DFT results

1. RuRhCo2 (space group Cm), +2% biaxial strain in the (010) plane, other dimensions held: GGA-PBE mean distance to the nearest neighbour 2.589 Å, shortest distance from Co to its first shell of neighbours 2.567 Å, longest distance from Co to its first shell of neighbours 2.692 Å
2. ordered Hf$_{0.25}$Zr$_{0.5}$Ti$_{0.25}$O$_{2}$ (space group P2), +2.25% shear strain between [010] and [001]: r²SCAN mean distance to the nearest neighbour 2.004 Å, shortest distance from Hf to its first shell of neighbours 2.016 Å, longest distance from Hf to its first shell of neighbours 2.152 Å